Al on Si's site next to Hf on Si's site in α-quartz SiO2 in P3221 (charge 0, C1 symmetry) was studied in HSE06 at r2SCAN's lattice, where its ⟨d(Al–O)⟩ over 4 O neighbors of the defect Al equals 1.736 angstrom.
The (Zr<sub>La</sub>–Al<sub>La</sub>) defect complex in A-type La<sub>2</sub>O<sub>3</sub> (q = -1, point group C1) was studied in r2SCAN, where its ⟨d(Al–O)⟩ over 4 O neighbors of the defect Al equals 1.792 angstrom and its net integrated spin magnetization equals 0 μB.